{"formula": "Nb7TaLi8O24", "sg": "No. 146", "xc": "PBE0", "density [g/cm³]": 5.01}
{"formula": "Y3TaO4Br6", "sg": "P63/m", "case": "no spin", "xc": "r2SCAN+rVV10", "density [g/cm³]": 5.39, "cohesive energy [eV/atom]": 5.70}
{"formula": "NbON", "sg": "No. 109", "xc": "DFT (r2SCAN)", "density [g/cm³]": 5.17, "energy above competing phases [meV/atom]": 87, "cohesive energy [eV/atom]": 6.59}
{"formula": "WO3", "sg": "P4/nmm", "xc": "DFT (r2SCAN)", "density [g/cm³]": 6.90, "energy above competing phases [meV/atom]": 10, "cohesive energy [eV/atom]": 6.43, "experiment": "WO3 (P21/c): cohesive energy = 2439.8 kJ/mol (standard enthalpy of atomisation at 298 K); WO3 (monoclinic, P21/c): density = 7.2 g/cm³"}
{"formula": "Ca3Cu4", "sg": "Immm", "xc": "DFT (r2SCAN)", "density [g/cm³]": 4.07, "energy above competing phases [meV/atom]": 22, "cohesive energy [eV/atom]": 3.21, "states at Fermi level [per eV per atom]": 0.46}
{"formula": "stannite CdCu2GeSe4", "sg": "No. 121", "xc": "r2SCAN+rVV10", "density [g/cm³]": 5.73, "energy above competing phases [meV/atom]": 2, "cohesive energy [eV/atom]": 3.46, "experiment": "density = 5.707 g/cm³ (stannite, 300 K, X-ray)"}
{"formula": "SnTl2As2O6", "sg": "No. 166", "xc": "r2SCAN+rVV10", "density [g/cm³]": 7.31, "energy above competing phases [meV/atom]": 0, "cohesive energy [eV/atom]": 4.24}
{"formula": "Ag2CdSiTe2Se2", "sg": "Fmm2", "xc": "r2SCAN+rVV10", "density [g/cm³]": 5.68, "energy above competing phases [meV/atom]": 71, "cohesive energy [eV/atom]": 3.13}
{"formula": "Cu2O", "sg": "Pn-3m", "xc": "DFT (r2SCAN)", "density [g/cm³]": 6.20, "energy above competing phases [meV/atom]": 26, "cohesive energy [eV/atom]": 4.02, "experiment": "density = 6.1047 g/cm³ (cuprite, 299 K, X-ray density), cohesive energy = 3.77 eV per atom (heats of formation)"}
{"formula": "VRu3", "sg": "P63/mmc", "xc": "DFT (r2SCAN)", "density [g/cm³]": 10.94, "energy above competing phases [meV/atom]": 71, "cohesive energy [eV/atom]": 6.01, "states at Fermi level [per eV per atom]": 1.25}
{"formula": "InBi3S6", "sg": "No. 160", "xc": "DFT (r2SCAN)", "density [g/cm³]": 5.90, "energy above competing phases [meV/atom]": 38, "cohesive energy [eV/atom]": 3.16}
{"formula": "VGa26N27", "sg": "No. 225", "xc": "r2SCANh", "density [g/cm³]": 7.42, "energy above competing phases [meV/atom]": 469}
{"formula": "T2-MgAl2C2", "sg": "P-3m1", "xc": "r2SCAN+rVV10", "density [g/cm³]": 3.01, "energy above competing phases [meV/atom]": -43, "cohesive energy [eV/atom]": 5.15}
{"formula": "Zn3MgO4", "sg": "No. 8", "xc": "DFT (r2SCAN)", "density [g/cm³]": 4.98, "energy above competing phases [meV/atom]": 26}
{"formula": "Ca3Ti2O7", "sg": "I4/mmm", "xc": "r2SCAN+rVV10", "density [g/cm³]": 3.82, "energy above competing phases [meV/atom]": 48, "cohesive energy [eV/atom]": 6.46, "experiment": "Ca3Ti2O7 (Cmc21): density = 3.75 g/cm³ (annealed at 1200 C)"}
{"formula": "InCdAgS3", "sg": "No. 9", "case": "nonmagnetic calculation", "xc": "DFT (r2SCAN)", "density [g/cm³]": 4.79, "cohesive energy [eV/atom]": 3.16}